First-principles data

Ga2Au2Y in I4/mmm by r2SCAN meta-GGA => average Bader charge of Y 1.79 e, average Bader charge of Au -0.99 e, average Bader charge of Ga 0.10 e
Rh2SrBaSi2 in P4mm by r2SCAN+rVV10 => average Bader charge of Ba 1.04 e, average Bader charge of Sr 1.11 e, average Bader charge of Rh -1.05 e, average Bader charge of Si -0.02 e